First-principles data

[PBEsol+DMFT] H2MnAsO5 in C2/c, #15, neutral arsenic-on-manganese antisite, 36-atom simulation cell (remark: not the ground state): largest lasting moment of a d shell in the paramagnet = 3.922 μB, largest instantaneous moment of a d shell = 3.997 μB